* zinc blende indium monophosphide (F-43m, no. 216), substitutional Cr impurity at the In site (Cr<sub>In</sub>), growth conditions chosen to minimise the dopant's formation energy, chemical potentials of -0.47 eV (Cr) and 0 eV (In) referenced to the elements: r2SCAN+rVV10 with HSE06 band edges (remark: not checked against measurements) E<sub>f</sub>(q = +1, E<sub>F</sub> = E<sub>VBM</sub>) 1.20 eV, E<sub>f</sub>(q = 0, E<sub>F</sub> = E<sub>VBM</sub>) 1.70 eV, E<sub>f</sub>(q = -1, E<sub>F</sub> = E<sub>VBM</sub>) 2.73 eV, E<sub>f</sub>(q = -2, E<sub>F</sub> = E<sub>VBM</sub>) 4.57 eV, midgap formation energy 1.70 eV
* H/Si(100)-(2×1) (1 H per dimer atom) + HF (3.4 nm⁻²), recoil ejection of F from the surface, kick along the outward normal to the F atom, which has 1 F-Si bond to the surface and is outermost, 1.18 nm² cell at 0 K, one trajectory after a recoil of 5.929 eV, the departing fragment being the kicked atoms with any ligands that hung on them, less any that have broken away: r2SCAN molecular dynamics (remark: may be off, as the trajectory didn't conserve energy well) elevation gain of the departing fragment at 7.23 fs 0.53 Å, elevation gain of the departing fragment at 15.85 fs 1.04 Å, elevation gain of the departing fragment at 29.35 fs 1.53 Å, elevation gain of the departing fragment at 113.35 fs 2.00 Å
* 8.2 I atoms nm⁻² on initially bare CoSi<sub>2</sub>(111) ending in a Si-Co-Si trilayer, lateral cell area of 1.10 nm²: RPBE//r2SCAN+rVV10 electron work function 3.85 eV, work function change relative to the unmodified surface -1.20 eV
* amorphous In-Zn oxide (In:Zn = 1:2), Zn atom (bonded to 4 O; 3.50 Å from the defect) at an O vacancy (charge +2; the missing O was bonded to 2 In and 2 Zn; nearest metals Zn at 2.2 Å, Zn at 2.7 Å, In at 2.8 Å, In at 3.0 Å and Zn at 3.1 Å): LAK on r2SCAN geometries (remark: such values missed their lab check; a learned potential made the glass) zinc-67 quadrupolar coupling C_Q 25.7 MHz
* initially bare ZrN(100), after adsorbing 19.1 F per nm², removal of one surface atom as ZrF(g), 0.84 nm² cell: r2SCAN+rVV10 (remark: not checked against measurements; a rebuilt layer, which a real surface needn't reach; an upper bound; the slab may be too thin) E<sub>rem</sub>, lowest value among the sites found, any ligands sourced from the surface 9.92 eV
* regular Si-Si bond near the SiO<sub>2</sub>/strained-Si<sub>0.5</sub>Ge<sub>0.5</sub>(001) interface (lattice-matched in plane to Si), 1.5 Å into the Si0.5Ge0.5 from interface 1, at a site bonded to 1 Ge + 1 O + 2 Si: TASK (remark: one site in one model; shallow levels aren't counted) equilibrium charge state with E<sub>F</sub> = E<sub>VBM</sub> of Si<sub>0.5</sub>Ge<sub>0.5</sub> 0.00 e, q(E<sub>F</sub> = E<sub>CBM</sub>), Si<sub>0.5</sub>Ge<sub>0.5</sub> -1 e
* monoclinic ZrO2 (P21/c), Hf on Zr's site next to N on O's site, charge +2, at a 3-fold site of O, C1 symmetry, atom: the defect's N, with 1 O, 1 Zr and 1 Hf as neighbours: r²SCAN ω<sub>E</sub> (stiffest axis, all other atoms clamped) 771 cm-1, second-highest vibrational wavenumber from the single-atom partial Hessian (all other atoms frozen) 575 cm-1, Einstein wavenumber along the softest principal axis (all other atoms fixed) 331 cm-1
* o-hafnium(IV) oxide (Pca2<sub>1</sub>, no. 29), substitutional Ta impurity at the Hf site (Ta<sub>Hf</sub>), charge -1, spin 1, about C1 symmetry, nucleus: O with 3 Hf at 2.11 to 2.22 Å and 1 Ta at 2.19 Å, 2.19 Å from the atom with the most spin: HSE (remark: the electron may be partly the host's own) principal component of A(¹⁷O) with the smallest absolute value 0.33 MHz, oxygen-17 hyperfine interaction tensor eigenvalue with the middle absolute value -3.13 MHz, ¹⁷O A-tensor eigenvalue of largest magnitude 4.92 MHz, A<sub>iso</sub>^core(¹⁷O) 1.43 MHz
* R-stacked bilayer MoS<sub>2</sub> sliding from the AbA BcB to the AbA CaC configuration, strain: -1% biaxial, stacking order: bottom → top, anions: uppercase: optB86b-vdW (remark: not checked against measurements; this method probably binds layers somewhat too strongly) interlayer binding energy per unit area 25.15 meV Å⁻², barrier height along the sliding path 14.78 meV per unit cell, interlayer sliding barrier per unit area 1.743 meV Å⁻²
* amorphous oxide of In and Ga in the atomic ratio 1:2, Ga atom (bonded to 4 O; 2.90 Å from the defect) at an O vacancy holding two H (charge 0; as two H on metals; the missing O was bonded to 3 Ga; nearest metals Ga at 1.9 Å, Ga at 2.3 Å, Ga at 2.4 Å, Ga at 2.9 Å and Ga at 3.0 Å): HSE06 on r2SCAN geometries (remark: such values missed their lab check; a learned potential made the glass) ⁷¹Ga quadrupolar coupling constant C_Q 21.2 MHz
* cleavage of one Al–N(CH<sub>3</sub>)<sub>2</sub> bond in adsorbed Al(N(CH<sub>3</sub>)<sub>2</sub>)3 to give Al(N(CH<sub>3</sub>)<sub>2</sub>)2* + N(CH<sub>3</sub>)<sub>2</sub>* on the mixed-terminated (Al/Sc) Al<sub>3</sub>Sc(111) slab precovered by 6.9 Cl atoms per nm², simulation cell of 2.03 nm² in the surface plane: harmonic transition-state theory on RPBE//rev-vdW-DF2 (remark: the layer rearranges into a higher form than its reference, and a lower one may exist; may be too fast, as any rise to the separated fragments isn't counted; the reactant is unbound in this method, so this means little) log10 of the forward rate constant in s⁻¹ at 200 °C 6.0, log10 of the forward rate constant in s⁻¹ at 300 °C 7.1, log10 of the forward rate constant in s⁻¹ at 400 °C 7.9
* gas-phase conversion of TaH<sub>2</sub>I<sub>3</sub> to TaH<sub>3</sub>I<sub>2</sub> via protonolysis by H<sub>2</sub> with release of HI: ωB97X-D3(BJ) activation entropy at 298 K and 1 bar relative to the separated reactants on the singlet surface -104.6 J/(mol K), ΔZPVE from the separated reactants to the singlet TS 5.4 kJ mol⁻¹
* TaN (P-62m), Mg migration by the vacancy mechanism, on Ta's site, paired with a vacancy of Ta: r²SCAN (remark: this method missed its lab check; may not be converged with the cell's size) Q at fixed vacancy concentration 4.44 eV
* short-circuited MoN(0001)/Pca2_1-ZrO<sub>2</sub>(001)/MoN(0001) heterostructure with each electrode terminated by its N plane, MFM stack with abrupt interfaces, single-domain FE of 8 cation layers, NiAs-type MoN strained to the FE lattice, P counted from nonpolar cubic fluorite: TASK on r2SCAN+rVV10 geometries (remark: the same calculation in r2SCAN+rVV10 missed its lab check; the electrode is strained by up to 7.6%; an electrode reconstructed; includes any change in the interface's bonding) n-type SBH difference between polarization states (away from minus toward the electrode) -1.96 eV
* reaction Si2H6* + F* → SiH3SiH2* + HF* on Ru/Si-terminated CsCl-type RuSi(110) precovered with 12.3 F per nm², simulation cell of 0.97 nm² in the surface plane: harmonic transition-state theory on r2SCAN+rVV10//rev-vdW-DF2 (remark: the same calculation in rev-vdW-DF2 missed its lab check on clean surfaces' barriers; the surface itself rearranges; the layer rearranges into a lower form than its reference; an adsorbed state may be short-lived; it may split as it lands; the layer has a lower arrangement that the search missed; may include a further rebuilding of the surface; only an estimate, as no saddle converged) log10 of the forward rate constant in site⁻¹ s⁻¹ at 200 °C and unit coverages -0.1, log10 of the forward rate constant in site⁻¹ s⁻¹ at 300 °C and unit coverages 1.6, log10 of the forward rate constant in site⁻¹ s⁻¹ at 400 °C and unit coverages 2.9
* the reaction Hf(CH3O)(MeCp)2(CH3)(g) + SiH3N(CH3)2(g) → HfSi(s) + 2 cyclo[C(CH2)CHCHCHCH](g) + CH3NCH2(g) + HCHO(g) + 3 H2(g) + CH4(g): optB88-vdW//rev-vdW-DF2 (remark: this method missed its lab check, putting depositions too far uphill) ΔE<sub>elec</sub> of reaction 6.60 eV, reaction free energy at 200 °C with each gas at 1 bar 2.06 eV, reaction free energy at 300 °C with each gas at 1 bar 1.26 eV, reaction free energy at 400 °C with each gas at 1 bar 0.46 eV
* cubic hafnium(III) nitride (Fm-3m, no. 225), vacancy-mediated Be diffusion, substitutional on the Hf site, paired with V_Hf: r²SCAN Bader atomic charge of beryllium in the transition-state configuration 1.68 e, μ(Be) at the transition state 0 μ_B, V<sub>rel</sub> (saddle point) 1.2 Å^3, minimum Be-N distance at the transition state 1.64 Å
* vitreous Y<sub>2</sub>O<sub>3</sub>, reaction Y-O + H2 → Y-H + H-O of one molecule with one Y-O bond, at one 2.28 Å bond picked for a low product, with the attacked Y bonded to 6 O, and the leaving O to 4 Y at angles of 89°, 100° and 134° to the bond, with the molecule beside it, before it reacts: r2SCAN+rVV10 (remark: a learned potential made the glass) Bader effective charge of the Y being attacked 2.16 e, Bader effective charge of the departing O atom -1.45 e, q<sub>Bader</sub>(attacking H of the molecule) -0.06 e, QTAIM charge of the transferred H atom 0.01 e
* arsenic-doped γ-InSe, R3m, with As substituting for 2% of the Se atoms (3.4×10²⁰ /cm³), bulk layered, fixed cell of the undoped crystal (r2SCAN+rVV10), periodic neutral dopants, lower-half site (along z) with 3 In nearest neighbors, 3m site, SOC excluded: LAK on r2SCAN+rVV10 geometries (remark: the same calculation in HSE06 missed its lab check; another form is close in energy, and other methods may prefer it) rigid-band optical effective mass of the undoped host along the c axis at the same hole density 0.219 m0, m*<sub>opt</sub> ⊥ c (rigid-band model of the undoped host at the same hole density) 1.44 m0
* β-Ga2O3 (C2/m), S on O's site next to a vacancy of O, on the O site with 3 Ga neighbours at a mean 1.91 Å and the O site with 3 Ga neighbours at a mean 1.91 Å, net spin 0 μB at charge +2 and 1 μB at charge +1, in a metastable form at charge +2: DD-r2SCAN (remark: one charge is never the lowest (negative U); the host also self-traps holes; such values missed their lab check) E<sub>em</sub>^vert (h⁺ capture, initial q = +1) 2.44 eV
* gas-phase reaction of CoCl<sub>2</sub> with CH<sub>3</sub>CH<sub>2</sub>I giving the oxidative-addition product Co(C<sub>2</sub>H<sub>5</sub>)Cl<sub>2</sub>I: r2SCAN-D4//ωB97X-D3(BJ) (remark: the same calculation in ωB97M-V missed its lab check on activation energies; backside and radical paths weren't searched) enthalpy of activation at 298 K (doublet pathway, from separated reactants) 68.8 kJ mol⁻¹
* rock salt magnesium monoxide, N–Ti defect pair (N<sub>O</sub>–Ti<sub>Mg</sub>), charge +2, spin 1/2, about C2v symmetry, nucleus: O with 1 Ti at 2.01 Å and 5 Mg at 2.14 to 2.23 Å, 4.01 Å from the atom with the most spin: DD-PBE0 on HSE06 geometries ¹⁷O A<sub>iso</sub> 2.33 MHz, anisotropic ¹⁷O hyperfine coupling constant b (A∥ = a + 2b) 0.23 MHz, ¹⁷O C<sub>Q</sub> -0.63 MHz, site spin magnetisation (Voronoi-cell integration) -0.003 electrons
* Zn adatom on Rh(111), unreacted adsorbed state: r2SCAN+rVV10 (remark: this method missed its lab check; the slab's magnetism may be an artefact) −E<sub>ads</sub>, relative to the free atom (positive for stable adsorption) 2.10 eV
* gas-phase dissociation BMe2(acac) → BMe(acac) + CH3, acac: acetylacetonato: PBE0-D3(BJ)//ωB97X-D3(BJ) (remark: not checked against measurements) BDE(0 K) 2.16 eV
* intermediate in the aqueous cleavage of the Ge-H bond of GeH(GeH3)2-H (a cluster model of germanium) by NH2O⁻, 3 further explicit waters, etchant at 1 mol/L, associative path; at this point: adduct: ωB97M-V/SMD//B3LYP-D4 Wiberg bond order (WBO) of the germanium–hydrogen bond to the leaving group 0.93, IAO-derived charge of the germanium center 0.31 e, net atomic charge of the leaving H from IAO population analysis -0.10 e, Ge–O Wiberg index for the newly created bond 0.24
* In-Ga-Zn oxide (amorphous, 1:1:2 metal atomic ratio), Zn atom (bonded to 3 O; to 4 O without the defect; 1.72 Å from the defect) (the lower in coupling of 2 such) at an O vacancy (charge 0; the missing O was bonded to 1 Ga and 3 Zn; nearest metals Ga at 1.4 Å, Zn at 1.7 Å, Zn at 1.7 Å, Zn at 2.3 Å and Zn at 3.3 Å): LAK on r2SCAN geometries (remark: such values missed their lab check; a learned potential made the glass) zinc-67 quadrupolar coupling C_Q 9.7 MHz
* bare tetragonal SrTiO3(001), TiO2-ended, ordered monolayer of the carboxylic acid C7H6O2 (R-COOH → RCOO* + H*, R = phenyl, H* on a surface anion): r2SCAN+rVV10 on rev-vdW-DF2 geometries (remark: not checked against measurements; a small difference, which magnifies errors) differential reaction energy per molecule from 2.20 to 3.30 molecules/nm² (negative = favorable) -2.8 eV, differential reaction energy per molecule from 3.30 to 4.95 molecules/nm² (negative = favorable) -1.5 eV
* diamond-cubic germanium, P–Sb defect pair (P<sub>Ge</sub>–Sb<sub>Ge</sub>), lowest-energy configuration for each charge state: HSE ΔE<sub>f</sub> (q = 0) at a hydrostatic volume change ΔV/V<sub>0</sub> = -1.5% 54 meV, ΔE<sub>f</sub> (q = 0) at a hydrostatic volume change ΔV/V<sub>0</sub> = +1.5% -55 meV, ΔE<sub>f</sub> at -2% biaxial strain in the (001) plane, lowest-energy defect orientation, q = 0 72 meV, ΔE<sub>f</sub> at +2% biaxial strain in the (001) plane, lowest-energy defect orientation, q = 0 -115 meV, formation enthalpy change of the defect in charge state 0 with uniaxial loading along [110] to -1% strain, preferred orientation -9 meV, formation enthalpy change of the defect in charge state 0 with uniaxial loading along [110] to +1% strain, preferred orientation -56 meV
* Si on C's site near the interface of SiO2 on 4H-SiC(1-100), 5.6 Å into the 4H-SiC from interface 1, at a site bonded to 4 Si, Fermi level at the VBM of 4H-SiC, against Si and graphite: HSE (remark: one site in one model; not checked against measurements) E<sub>f</sub> (q = +2) 4.20 eV, E<sub>f</sub> (q = +1) 4.13 eV, E<sub>f</sub> (q = 0) 4.55 eV
* In-Ga-Zn oxide (amorphous, 3:1:1 metal atomic ratio), O atom (of those within 4 Å) whose 1s level changes most at interstitial H (charge -1): r²SCAN (remark: such values missed their lab check; a learned potential made the glass; some sites aren't minima in HSE06; some sites include a lasting rearrangement of the glass; most sites probably have a lower form) average absolute ¹⁷O quadrupole coupling constant C_Q for 32 sites 3.83 MHz, unsigned ¹⁷O QCC (C_Q), min. over 32 sites 1.88 MHz, largest absolute ¹⁷O NQCC (C_Q) of 32 oxygen sites 5.33 MHz, SD (1σ) of abs(C_Q) for ¹⁷O over 32 sites 1.07 MHz, average absolute ¹⁷O quadrupole coupling constant C_Q for the 3 sites where O is bonded to 2 In and 1 Ga 4.66 MHz, average absolute ¹⁷O quadrupole coupling constant C_Q for the 4 sites where O is bonded to 2 In and 1 Zn 4.38 MHz
* tetragonal ordered Mg<sub>0.5</sub>Zn<sub>0.5</sub>Se (P-4m2, no. 115), substitutional Bi impurity at the Se site (Bi<sub>Se</sub>), ordered alloy, at the chemical-potential limit that minimizes the defect formation energy, μ_Bi = 0 eV and μ_Se = -1.66 eV referenced to the elements: r2SCAN+rVV10 with HSE06 band edges (remark: an unsure finite-size correction; not checked against measurements) E<sub>f</sub>(q = +3, E<sub>F</sub> = E<sub>VBM</sub>) 0.20 eV
* low quartz (silicon(IV) oxide), Hf–F defect pair (Hf<sub>Si</sub>–F<sub>i</sub>), net spin moment: 0 μB for charge +1, 1 μB for charge 0, metastable defect configuration for charge 0: HISS (remark: it has rearranged away from the named sites; the same atoms are lower as another defect; a lower electronic state was found; such values missed their lab check) reorganization energy in charge state +1, from the optimized geometry of charge state 0 3.10 eV, reorganization energy in charge state 0, from the optimized geometry of charge state +1 7.17 eV